{"compound": "tin(100)–wurtzite-structured aluminum nitride (10−10) interface", "method": "r2SCAN+rVV10", "interface spacing [angstrom]": 2.40}
{"compound": "chalcopyrite silver aluminum telluride (110)/chalcopyrite-type zinc tin antimonide (110) heterojunction", "method": "r2SCAN+rVV10 with dielectric-dependent hybrid r2SCAN band edges", "remark": "not checked against measurements", "VBO (AgAlTe2 relative to ZnSnSb2) [eV]": -1.01, "CBO (AgAlTe2 relative to ZnSnSb2) [eV]": 0.96}
{"compound": "bismuth telluride/In2Se3-oct heterobilayer", "method": "r2SCAN+rVV10", "binding energy per unit area [meV Å⁻²]": 13.52, "interlayer separation [angstrom]": 3.514, "interfacial dipole [eV]": -0.166}
{"compound": "indium(101)–Ti-terminated orthorhombic perovskite-structured calcium titanate (010) interface", "method": "r2SCAN+rVV10", "interface spacing [angstrom]": 2.45}
{"compound": "trimolybdenum silicide in contact with F-terminated diamond(111)", "method": "r2SCAN", "interfacial energy per unit area (γ_int) [J m⁻²]": -3.07}
{"compound": "α-CaF2(110)/orthorhombic AlGaN2(100) [wurtzite (11-20)] stack", "method": "r2SCAN+rVV10", "work of separation per unit area [J m⁻²]": 1.52, "shortest distance across the interface [angstrom]": 1.76, "interfacial dipole [eV]": -2.22}
{"compound": "In0.1875Al0.25Ga0.5625N/GaN on GaN(0001)", "method": "HSE06+SOC", "CBO (GaN relative to In0.1875Al0.25Ga0.5625N) [eV]": 0.218, "calculated bandgap of In0.1875Al0.25Ga0.5625N [eV]": 3.034, "calculated bandgap of GaN [eV]": 3.223}
{"compound": "amorphous SixHf1−xO2 (x = 0.9)/silicon", "method": "r2SCAN", "remark": "a learned potential made the glass; this method failed its lab check", "density of the dielectric [g/cc]": 2.778, "ion-clamped dielectric constant of the insulator": 2.253}
{"compound": "In(101) on Nb2O5(100) (B-type pentoxide structure)", "method": "r2SCAN+rVV10", "remark": "this method failed a lab check: a work of adhesion's change between two substrates", "interface separation energy [J m⁻²]": 0.62, "work of adhesion (capped at twice the metal surface energy) [J m⁻²]": 0.62, "Young's contact angle [degrees]": 78}
{"compound": "L12 ThRh3(100)/orthorhombic magnesium tetraboride (101) stack", "method": "r2SCAN+rVV10", "shortest distance across the interface [angstrom]": 2.04, "interfacial dipole [eV]": 1.87}
{"compound": "Sb3In in contact with amorphous alumina", "method": "r2SCAN", "remark": "a learned potential made the glass; this method failed a lab check: effective work function on HfO₂", "effective work function (EWF) [eV]": 4.547}
{"compound": "rhombohedral molybdenum disulfide (0001)/trigonal GST(0001) heterojunction", "method": "r2SCAN+rVV10 with HSE06 band edges", "VBO (MoS2 relative to Ge2Sb2Te5) [eV]": -0.90, "CBO (MoS2 relative to Ge2Sb2Te5) [eV]": 0.17}